Relaxed structures from a DFT study of Mn on In's site at the In core of the perfect 60° dislocation in InP (F-43m)

They can include metastable forms and reference structures, such as a clean host or a free molecule. Learned potentials proposed many of the starting structures, and made any amorphous part.

The defect in the dipole's cell (In287MnP288, charge -1, net moment 5 μB), relaxed in r2SCAN:
576
Lattice="19.6787 -20.5315 -0.9592 23.5939 20.5315 0.4259 0 0 16.707" pbc="T T T"
P 23.931 -3.846 -0.063
In 19.053 -2.973 -0.067
In 26.346 -2.994 -0.06
P 16.712 -3.879 0.04
P 21.711 -7.255 0.124
P 29.093 -7.187 0.133
In 24.118 -6.407 0.09
P 31.608 -3.545 0.074
P 21.515 -17.535 0.214
In 23.971 -16.659 0.206
P 24.138 -14.091 0.225
In 26.584 -13.255 0.229
P 26.644 -10.67 0.191
In 21.778 -9.816 0.201
In 29.079 -9.794 0.214
In 16.908 -6.418 0.209
In 31.514 -6.173 0.182
P 11.42 -0.63 0.239
In 16.807 -16.682 0.275
P 16.952 -14.126 0.342
In 19.345 -13.241 0.266
P 19.379 -10.684 0.263
In 14.624 -9.848 0.401
P 14.552 -7.318 0.411
Mn 34.159 -2.865 0.409
P 12.245 -10.712 0.538
In 12.062 -3.082 0.455
In 9.826 -6.614 0.645
P 42.134 -0.466 0.587
In 37.442 0.437 0.627
P 35.042 -0.51 0.713
P 7.411 -7.331 0.769
P 9.802 -4.126 0.804
P 38.008 2.957 0.777
In 5.351 -2.932 0.934
In 33.454 4.059 0.944
In 35.858 7.302 0.894
P 33.442 6.568 1.006
P 6.035 -0.446 1.143
In 1.308 0.464 1.109
P 31.097 3.172 1.074
In 31.017 10.684 1.109
In 8.567 0.387 1.165
P 9.213 2.901 1.194
In 28.664 7.349 1.177
P 28.62 9.875 1.21
In 11.795 3.613 1.277
P 11.775 6.26 1.254
P 26.313 6.422 1.305
In 14.189 7.222 1.318
P 14.208 9.836 1.255
P 21.484 9.816 1.342
In 16.642 10.695 1.324
In 23.882 10.695 1.309
P 16.718 13.272 1.327
P 23.948 13.251 1.348
In 26.341 14.153 1.3
P 16.858 2.958 1.442
In 26.454 3.875 1.357
P 19.115 6.393 1.381
In 21.519 7.255 1.37
In 19.161 14.106 1.368
P 19.387 16.666 1.436
P 26.54 16.702 1.397
In 21.839 17.546 1.441
P 14.922 -0.553 1.468
P 24.11 2.96 1.468
In 19.265 3.828 1.471
In 17.264 0.407 1.63
P 22.165 -0.461 1.721
P 29.331 -0.424 1.711
In 24.532 0.425 1.708
P 20.282 -3.848 2.042
In 22.665 -2.988 2
In 31.453 0.834 2.016
P 27.674 -3.802 2.066
In 15.501 -3.003 2.11
In 30.131 -2.917 2.073
P 25.373 -7.244 2.19
In 20.489 -6.399 2.207
In 27.798 -6.379 2.201
In 20.353 -16.662 2.308
P 20.524 -14.102 2.348
In 22.94 -13.232 2.314
P 22.991 -10.666 2.291
P 30.282 -10.716 2.314
In 25.414 -9.817 2.272
P 18.11 -7.274 2.297
P 32.735 -7.141 2.289
P 17.937 -17.573 2.354
In 15.807 -13.235 2.44
In 18.19 -9.822 2.356
In 35.203 -6.315 2.442
P 35.356 -3.748 2.409
P 15.809 -10.696 2.477
In 13.362 -6.479 2.513
P 13.222 -3.958 2.522
In 11.05 -9.908 2.643
In 37.859 -2.999 2.565
P 11.015 -7.4 2.715
P 38.566 -0.492 2.697
In 41.005 0.427 2.681
In 34.098 0.665 2.784
In 6.284 -6.44 2.876
In 8.773 -3.172 2.921
In 36.951 3.921 2.874
P 6.371 -3.905 3.003
P 34.56 3.16 3.012
P 37.014 6.449 2.968
In 32.26 7.372 3.109
P 2.442 -0.428 3.193
In 4.91 0.464 3.227
In 29.924 4.041 3.17
P 32.22 9.886 3.182
P 9.523 -0.729 3.285
P 5.478 2.994 3.252
In 7.989 3.8 3.278
P 8.106 6.385 3.281
P 29.87 6.552 3.252
In 10.572 7.197 3.329
In 27.445 10.726 3.311
In 13.008 10.773 3.324
In 13.557 0.261 3.431
P 13.138 2.844 3.388
P 15.452 6.375 3.423
In 25.115 7.281 3.397
P 17.86 9.818 3.416
P 25.068 9.831 3.39
In 20.279 10.675 3.431
P 27.48 13.264 3.375
In 22.773 14.117 3.444
P 27.65 3.008 3.452
In 15.554 3.789 3.498
In 22.899 3.842 3.544
P 22.736 6.397 3.46
In 17.874 7.243 3.46
P 20.359 13.238 3.453
P 23.002 16.673 3.519
In 25.422 17.59 3.496
P 20.518 2.969 3.578
P 18.544 -0.455 3.762
P 25.765 -0.47 3.832
In 20.918 0.426 3.774
In 28.089 0.493 3.757
P 23.933 -3.845 4.115
In 19.053 -2.972 4.11
In 26.347 -2.99 4.117
P 16.712 -3.879 4.217
P 21.713 -7.255 4.301
P 29.093 -7.185 4.309
In 24.119 -6.406 4.266
P 31.58 -3.563 4.253
P 21.516 -17.534 4.391
In 16.806 -16.683 4.45
In 23.973 -16.658 4.382
P 24.139 -14.09 4.402
In 26.585 -13.254 4.405
In 19.345 -13.241 4.442
P 19.38 -10.684 4.44
P 26.645 -10.668 4.367
In 21.779 -9.815 4.378
In 29.081 -9.796 4.389
In 16.908 -6.417 4.386
In 31.525 -6.211 4.355
P 11.42 -0.629 4.416
P 16.951 -14.127 4.518
In 34.24 -2.906 4.539
In 14.624 -9.847 4.577
P 14.552 -7.317 4.588
In 12.061 -3.082 4.631
P 12.245 -10.711 4.716
In 9.826 -6.614 4.821
P 42.137 -0.465 4.764
In 37.473 0.43 4.789
P 7.411 -7.33 4.946
P 35.005 -0.414 4.868
P 38.004 2.956 4.95
P 9.802 -4.125 4.981
In 5.351 -2.932 5.111
In 33.454 4.062 5.119
In 35.859 7.304 5.071
P 33.443 6.57 5.183
P 6.035 -0.446 5.32
In 8.567 0.387 5.342
In 1.312 0.464 5.286
P 31.094 3.185 5.252
In 31.017 10.685 5.286
P 9.213 2.901 5.371
P 11.775 6.26 5.43
In 28.663 7.351 5.353
P 14.207 9.836 5.427
P 28.62 9.876 5.387
In 11.795 3.613 5.454
In 26.453 3.875 5.534
P 26.313 6.422 5.482
In 14.189 7.222 5.494
In 21.52 7.254 5.546
P 21.485 9.815 5.518
In 16.642 10.692 5.496
In 23.883 10.695 5.485
P 16.718 13.273 5.49
P 23.949 13.251 5.524
In 19.164 14.104 5.544
In 26.342 14.152 5.477
P 14.922 -0.553 5.645
P 16.858 2.959 5.618
P 24.11 2.96 5.645
In 19.265 3.828 5.648
P 19.115 6.393 5.557
P 19.393 16.665 5.605
P 26.54 16.702 5.573
In 21.847 17.547 5.615
In 17.264 0.407 5.807
P 22.165 -0.461 5.898
P 29.324 -0.421 5.89
In 24.532 0.427 5.886
P 20.282 -3.848 6.218
P 27.683 -3.801 6.242
In 22.665 -2.988 6.178
In 31.43 0.853 6.191
In 15.501 -3.003 6.287
In 30.132 -2.9 6.279
In 25.415 -9.816 6.448
P 25.376 -7.242 6.367
In 20.489 -6.399 6.383
In 27.802 -6.378 6.38
P 17.936 -17.571 6.53
In 20.353 -16.661 6.484
P 20.524 -14.101 6.525
In 22.941 -13.232 6.491
P 22.993 -10.665 6.467
P 30.279 -10.719 6.492
In 18.19 -9.822 6.533
P 18.11 -7.275 6.474
P 32.731 -7.155 6.474
In 15.806 -13.236 6.617
In 35.206 -6.38 6.623
P 15.808 -10.697 6.654
In 13.362 -6.478 6.69
P 13.222 -3.958 6.698
P 35.389 -3.803 6.676
In 37.906 -2.994 6.743
In 11.05 -9.908 6.82
P 11.015 -7.4 6.892
P 38.563 -0.485 6.878
In 41.012 0.429 6.858
In 34.057 0.677 6.994
In 6.284 -6.44 7.053
In 8.772 -3.172 7.098
In 36.951 3.918 7.05
P 37.013 6.447 7.144
P 6.371 -3.906 7.18
P 34.558 3.163 7.188
In 32.261 7.374 7.287
P 2.442 -0.428 7.371
In 4.911 0.464 7.404
P 5.478 2.994 7.429
In 29.921 4.047 7.353
P 29.87 6.556 7.43
P 32.22 9.887 7.359
P 9.523 -0.73 7.462
In 7.988 3.799 7.455
P 8.105 6.385 7.458
In 10.571 7.193 7.506
In 27.446 10.726 7.488
In 13.007 10.756 7.503
In 13.557 0.261 7.608
P 13.138 2.844 7.564
P 27.649 3.009 7.63
P 15.451 6.375 7.599
P 22.736 6.397 7.638
In 17.874 7.242 7.635
In 25.116 7.28 7.574
P 17.859 9.818 7.591
P 25.068 9.831 7.567
In 20.28 10.672 7.608
P 20.36 13.237 7.628
P 27.48 13.264 7.553
In 22.775 14.116 7.62
In 15.554 3.788 7.675
In 22.899 3.842 7.722
P 23.003 16.673 7.697
In 25.423 17.59 7.674
P 20.518 2.969 7.755
P 18.544 -0.455 7.938
In 28.086 0.495 7.943
P 25.764 -0.47 8.01
In 20.918 0.426 7.951
P 23.936 -3.845 8.291
In 19.052 -2.972 8.286
In 26.351 -2.99 8.296
In 24.12 -6.406 8.444
P 16.711 -3.879 8.394
P 31.574 -3.565 8.444
P 26.644 -10.668 8.545
P 21.713 -7.254 8.478
P 29.092 -7.186 8.489
In 31.523 -6.22 8.543
P 21.515 -17.534 8.568
In 16.807 -16.683 8.628
In 23.972 -16.658 8.559
P 24.138 -14.09 8.579
In 26.585 -13.255 8.582
In 19.345 -13.242 8.619
P 19.38 -10.684 8.617
In 21.779 -9.815 8.554
In 29.081 -9.798 8.568
In 16.908 -6.417 8.562
P 11.42 -0.629 8.592
P 16.95 -14.127 8.695
In 14.624 -9.848 8.754
P 14.552 -7.318 8.764
In 12.061 -3.082 8.808
In 34.205 -2.894 8.763
P 12.245 -10.712 8.892
P 42.134 -0.465 8.943
In 9.825 -6.614 8.998
P 34.997 -0.413 9.05
In 37.47 0.432 8.974
P 7.411 -7.331 9.123
P 38.002 2.956 9.128
P 9.802 -4.125 9.157
In 35.859 7.302 9.248
In 5.351 -2.933 9.288
In 33.452 4.063 9.3
P 31.093 3.183 9.43
P 33.442 6.571 9.36
P 6.035 -0.447 9.498
In 8.567 0.387 9.519
In 1.311 0.464 9.463
P 9.212 2.9 9.548
In 28.663 7.35 9.534
In 31.018 10.684 9.465
In 11.795 3.611 9.63
P 11.774 6.258 9.607
P 14.208 9.831 9.608
P 28.62 9.875 9.565
In 26.454 3.875 9.715
P 19.115 6.394 9.734
P 26.314 6.421 9.659
In 14.189 7.217 9.672
In 21.519 7.254 9.723
P 21.484 9.816 9.696
In 16.645 10.68 9.677
In 23.882 10.695 9.662
P 16.723 13.261 9.679
P 23.948 13.251 9.701
In 19.17 14.097 9.722
In 26.342 14.152 9.654
P 14.922 -0.554 9.821
P 16.857 2.958 9.795
P 24.111 2.96 9.823
In 19.265 3.828 9.824
P 19.396 16.659 9.792
P 26.539 16.702 9.751
In 21.853 17.546 9.795
In 17.263 0.407 9.984
P 22.165 -0.461 10.075
P 29.323 -0.423 10.072
In 24.532 0.426 10.066
P 20.282 -3.848 10.394
P 27.682 -3.801 10.421
In 22.665 -2.988 10.353
In 31.427 0.853 10.379
P 25.375 -7.242 10.544
In 15.501 -3.003 10.464
In 30.131 -2.9 10.484
P 22.992 -10.666 10.644
In 25.415 -9.816 10.626
In 20.489 -6.399 10.56
In 27.801 -6.379 10.562
P 17.934 -17.572 10.708
In 20.352 -16.662 10.662
P 20.523 -14.102 10.702
In 22.94 -13.232 10.668
P 30.279 -10.72 10.67
In 18.19 -9.823 10.709
P 18.11 -7.275 10.65
P 32.73 -7.157 10.658
In 15.805 -13.237 10.794
P 15.808 -10.697 10.831
In 35.205 -6.382 10.809
In 13.362 -6.479 10.866
P 13.221 -3.958 10.875
P 35.384 -3.805 10.866
In 37.902 -2.996 10.93
In 11.05 -9.909 10.997
In 41.007 0.429 11.038
P 11.015 -7.401 11.068
P 38.557 -0.484 11.06
In 6.284 -6.44 11.23
In 34.051 0.675 11.187
In 36.951 3.916 11.232
In 8.772 -3.172 11.274
P 37.013 6.446 11.321
P 6.371 -3.905 11.357
P 34.558 3.161 11.365
P 2.441 -0.428 11.549
In 29.926 4.04 11.538
In 32.262 7.37 11.467
P 32.22 9.884 11.537
P 9.523 -0.73 11.639
In 4.91 0.463 11.581
P 5.477 2.994 11.606
In 7.988 3.799 11.632
P 8.105 6.384 11.635
P 29.871 6.551 11.609
P 13.138 2.843 11.742
In 10.57 7.192 11.684
P 25.067 9.831 11.744
In 27.445 10.726 11.665
In 13.006 10.754 11.683
P 27.48 13.264 11.729
In 13.557 0.261 11.785
P 27.651 3.006 11.809
P 15.451 6.374 11.777
P 22.735 6.397 11.814
In 17.874 7.241 11.814
In 25.115 7.281 11.751
P 17.859 9.816 11.774
In 20.28 10.672 11.786
P 20.359 13.237 11.81
In 22.775 14.116 11.799
P 20.517 2.969 11.932
In 15.554 3.787 11.852
In 22.899 3.841 11.899
P 23.001 16.673 11.879
In 25.422 17.589 11.852
P 18.544 -0.455 12.115
In 20.918 0.426 12.128
In 28.092 0.492 12.133
P 25.766 -0.47 12.188
P 23.932 -3.846 12.466
In 19.052 -2.973 12.462
In 26.345 -2.991 12.474
In 24.118 -6.407 12.62
P 16.711 -3.88 12.57
P 31.575 -3.565 12.632
P 21.514 -17.535 12.744
In 23.971 -16.658 12.736
P 26.644 -10.669 12.722
In 21.778 -9.816 12.731
In 29.08 -9.797 12.747
P 21.712 -7.255 12.654
P 29.092 -7.187 12.667
In 16.908 -6.418 12.739
In 31.522 -6.214 12.728
In 16.804 -16.684 12.808
P 24.138 -14.09 12.755
In 26.584 -13.255 12.759
In 19.344 -13.242 12.796
P 19.379 -10.685 12.794
P 11.42 -0.63 12.769
P 16.95 -14.128 12.872
In 14.623 -9.849 12.931
P 14.552 -7.319 12.941
In 12.062 -3.082 12.985
In 34.229 -2.916 12.988
P 12.244 -10.714 13.069
P 42.132 -0.466 13.121
In 9.826 -6.614 13.175
P 34.992 -0.416 13.236
In 37.463 0.429 13.164
P 7.411 -7.331 13.3
P 9.802 -4.126 13.334
P 38.001 2.955 13.308
In 35.857 7.3 13.425
In 5.351 -2.932 13.465
In 33.454 4.049 13.483
P 33.443 6.56 13.539
In 1.308 0.464 13.64
P 31.1 3.159 13.609
In 31.017 10.685 13.64
P 6.035 -0.447 13.674
In 8.567 0.387 13.696
P 9.212 2.9 13.725
In 28.662 7.35 13.71
P 28.62 9.876 13.741
In 11.795 3.612 13.807
P 11.774 6.258 13.785
P 26.313 6.422 13.835
In 14.189 7.219 13.85
P 14.207 9.833 13.788
In 23.882 10.695 13.839
In 26.342 14.152 13.831
In 26.453 3.876 13.891
P 19.115 6.393 13.912
In 21.519 7.254 13.9
P 21.485 9.815 13.873
In 16.643 10.687 13.857
P 16.719 13.267 13.866
P 23.948 13.251 13.879
In 19.164 14.104 13.9
P 26.54 16.701 13.928
P 14.922 -0.554 13.998
P 16.857 2.958 13.972
P 24.11 2.959 13.999
In 19.265 3.828 14.002
P 19.386 16.665 13.982
In 21.842 17.546 13.976
P 29.335 -0.432 14.25
In 17.264 0.407 14.161
In 24.531 0.425 14.242
P 22.164 -0.461 14.251
In 22.664 -2.989 14.53
P 20.281 -3.848 14.571
P 27.672 -3.804 14.592
In 15.501 -3.003 14.641
In 31.446 0.836 14.592
P 25.372 -7.245 14.72
In 20.488 -6.4 14.736
In 27.796 -6.379 14.739
In 30.127 -2.921 14.685
In 20.351 -16.663 14.838
In 22.939 -13.233 14.845
P 22.991 -10.667 14.821
P 30.281 -10.718 14.847
In 25.413 -9.818 14.803
P 18.11 -7.275 14.827
P 32.734 -7.148 14.838
P 17.934 -17.575 14.885
P 20.523 -14.103 14.879
In 18.189 -9.823 14.886
In 15.804 -13.238 14.971
P 15.807 -10.698 15.007
In 13.362 -6.479 15.043
In 35.203 -6.329 14.987
P 13.222 -3.958 15.052
P 35.335 -3.769 15.131
In 37.842 -3.002 15.111
In 11.05 -9.909 15.173
P 11.015 -7.401 15.245
P 38.555 -0.493 15.243
In 40.997 0.425 15.215
In 6.284 -6.44 15.406
In 34.078 0.639 15.412
In 36.948 3.914 15.412
P 6.372 -3.905 15.534
In 8.773 -3.172 15.451
P 34.56 3.143 15.547
P 37.012 6.444 15.498
In 32.261 7.371 15.64
P 2.441 -0.428 15.724
In 29.927 4.038 15.705
P 32.22 9.885 15.712
P 9.523 -0.73 15.816
In 4.91 0.463 15.757
P 5.477 2.994 15.782
In 7.988 3.799 15.808
P 8.106 6.385 15.812
P 29.871 6.55 15.782
In 27.445 10.726 15.842
P 13.138 2.844 15.918
In 10.571 7.195 15.86
In 25.115 7.281 15.928
P 25.067 9.831 15.921
In 13.006 10.768 15.86
P 27.48 13.264 15.906
In 13.557 0.261 15.962
P 27.651 3.007 15.983
In 15.554 3.788 16.029
P 15.451 6.375 15.954
P 22.736 6.397 15.991
In 17.874 7.243 15.991
P 17.859 9.817 15.95
In 20.279 10.674 15.962
P 20.359 13.238 15.985
In 22.773 14.116 15.975
In 25.421 17.59 16.028
P 20.518 2.969 16.109
In 22.899 3.841 16.075
P 23.002 16.673 16.054
P 18.544 -0.455 16.292
In 20.918 0.425 16.305
In 28.091 0.492 16.295
P 25.766 -0.471 16.363
